Simulation summary

PtNiCu2Al4 (Pmmm); DFT (LDA); density of states within about 0.2 eV of the Fermi energy: 0.239 states/eV per atom
Sr2CoZn2F10 (C2/m); DFT-r2SCAN; net spin moment: 0.00 μB/atom